First-principles data

a-InGaZnO4 (cooling rate 3 K/ps), Zn atom (bonded to 4 O and 1 H; to 4 O without the defect; 2.12 Å from the defect) at interstitial H (charge -1; as H on metal; nearest metals In at 1.8 Å, Zn at 1.9 Å, Zn at 2.1 Å, Zn at 2.3 Å and In at 3.2 Å) by DFT-r2SCAN (remark: not checked against measurements; a learned potential made the glass; usually not the lowest form at this charge; includes a lasting rearrangement of the glass; without the cell's charged background, about 0.2 eV higher per unit of positive charge; with the core hole its sign may differ) → initial-state zinc 1s core-electron binding energy minus its mean value in the film without defects 0.29 eV, initial-state Zn 1s core-level binding energy shift relative to the same atom in the defect-free structure 0.23 eV